YAgSe2 (Pnma) was studied in r2SCAN+rVV10, where its calculated density equals 5.85 g cm⁻³, its decomposition energy (negative if stable) equals 15 meV per atom and its cohesive energy Ec equals 4.64 eV per atom. Experiment gives YAgSe2 (orthorhombic, AgErSe2 type, P212121) a density of 5.79 g/cm³ (X-ray density).
Within DFT-r2SCAN, Ca3Cu2Si2 (Imm2) is found to have a volume per atom of 23 Å³/atom.
Within DFT-r2SCAN, InI (Fm-3m) is found to have an ε_elec from r2SCAN of 6.96. Experiment gives InI (Cmcm) an electronic permittivity of 7.7.
BaBr2·2H2O (I4mm) was studied in DFT-r2SCAN, where its decomposition energy (negative if stable) equals 34 meV per atom.
Within DFT-r2SCAN, LiRuGe (Cmcm) is found to have a decomposition energy (negative if stable) of 15 meV per atom and a DOS at EF of 0.32 per eV per atom.
Rb2CdBr6 (P21/c) was studied in DFT-HSE06, where its theoretical smallest direct band-gap energy Eg,dir equals 2.75 eV.
Within optB86b-vdW, 3R-NbSe2 (R3m) is found to have a calculated density of 6.36 g cm⁻³, a decomposition energy (negative if stable) of -30 meV per atom and a DOS at EF of 0.95 per eV per atom. Measurements on NbSe2 (P63/mmc) find a density of 6.3 g/cm³.
LaRhSi (P4/nmm) was studied in DFT-r2SCAN, where its net spin moment equals 0.0 μB/atom.